ordered SnS1.5Te0.5 (space group Imm2, #44), (110) facet, 10.9 Å thin film by PBE => E_vac − E_VBM 5.53 eV
BN (boron nitride) (space group P-6m2, #187), atomically thin sheet, 3L by rev-vdW-DF2 => E_vac − E_VBM 5.97 eV